Calculated properties

Calculations on KLaCd2Te2S2 (space group P-3m1, trigonal) (bands: hse06, direction: fastest, kelvin: 300, field: 100, length: 50) with ensemble Monte Carlo (on r2SCAN's valleys corrected by HSE06) yield a μ_e along the field (Monte Carlo) of 330 cm²/Vs.
Calculations on zinc-blende AlP (bands: hse06, direction: fastest, kelvin: 300, field: 100, length: 50) with ensemble Monte Carlo (on r2SCAN's valleys corrected by HSE06) yield a μ_e along the field (Monte Carlo) of 780 cm²/Vs.
With ensemble Monte Carlo (on r2SCAN's valleys corrected by HSE06), we obtain for LaBiO4 (space group C2/c, monoclinic) (bands: hse06, direction: fastest, kelvin: 300, field: 300, length: 50) a μ_e along the field (Monte Carlo) of 150 cm²/Vs.
Calculations on BeSiS3 (space group C2221) (bands: r2scan, direction: fastest, kelvin: 300, field: 20, length: 50) with Monte Carlo on r2SCAN's valleys yield a μ_e along the field (Monte Carlo) of 300 cm²/Vs.